First-principles data

compound  space group  theory  calculated band-gap energy [eV]
CaLiP  P63/mmc  evGW@r2SCAN  2.97